Within r2SCAN, trigonal InGeO₃ (No. 162) is found to have a lattice contribution to the thermal conductivity at 300 K, maximized over direction (Boltzmann equation, r2SCAN functional) of 22.57 W/(m K). Rb2PaF7 (C2/c) was studied in Meep, on r2SCAN with the gap of HSE06, where its zone efficiency of a planar lens at 365 nm equals 20.4 %. Within r2SCAN+rVV10, monoclinic AgCuGa₂Te₂S₂ (No. 5) is found to have a κL along a at 300 K (BTE, r2SCAN) of 1.17 W/(m K), a b-axis κl at T = 300 K obtained by solving the BTE with the r²SCAN functional of 0.96 W/(m K), a κph ∥ c (300 K, BTE, r2SCAN) of 1.37 W/(m K), a Λ50 at 300 K (phonon BTE, r2SCAN) of 15.7 nm, an average LTC at 300 K excluding isotope scattering, from r2SCAN Boltzmann transport calculations of 1.24 W/(m K) and a four-phonon (4ph) share of scattering among the phonons responsible for heat transport at 300 K from the Peierls–Boltzmann equation in r2SCAN of 22.8 %. Within r2SCAN, rhombohedral Hf₃TiC₄ (No. 166) is found to have a total magnetic moment per atom of 0.00 μB per atom.